Simulation summary

When a vacuum-separated Hf0.5Zr0.5O2 (011) slab containing 8 cation planes and constructed from the non-centrosymmetric orthorhombic structure (space group Pca2_1) (polarization along c, alternating Hf and Zr planes, 2 F⁻ adsorbed on the positive surface and as many O replaced by F on the negative surface per 37 Å² cell) is calculated with r²SCAN on r²SCAN+rVV10 geometries (remark: not checked against measurements; it may have no barrier to the lower form; only metastable), the vacuum level at the polarization's positive face minus that at its negative face is 0.22 eV.